Simulation summary

crystal; system; method; remark; E(0/-1) − E_V, with E_V of amorphous Al₂O₃ [eV]; E_C − E_t (0/-1, a-Al₂O₃) [eV]; E(0/-1) − E_V, with E_V of amorphous SiO₂ [eV]; E_C − E_t (0/-1, a-SiO₂) [eV]
O_i point defect near the interface of a-Al₂O₃ on a-SiO₂; 4.7 Å deep in the a-Al₂O₃ layer measured from interface 1, with bonds to 2 Al and 1 O when charged +1, and to 3 Al when charged -2; hybrid DFT (HSE06); "one site in one model; a metastable level; includes a wider rearrangement of the stack; not converged with the cell's size; this method missed its lab check"; 2.35; 3.08; 2.87; 4.60